Simulation summary

Calculations on a (001)-oriented surface of tetragonal germanium(IV) oxide (slab thickness = 5.8 Å) with SevenNet-0+D3(BJ) (machine-learned potential) yield a surface energy of 1.3 J/m2.